Calculated properties

MgSnO$_{2}$ in Imma, no. 74, Imma-ordered by PBE → length of lattice vector a 5.555 angstrom, lattice parameter b 5.594 angstrom, unit-cell parameter c 9.295 angstrom, volumetric mass density 4.024 g/cc, average distance from each atom to its closest neighbor 2.065 angstrom
AgFeMo$_{2}$O$_{8}$ in P2/c, no. 13 by PBE+U → length of lattice vector a 10.09 angstrom, lattice parameter b 5.838 angstrom, unit-cell parameter c 5.008 angstrom, conventional unit cell angle β 90.00 deg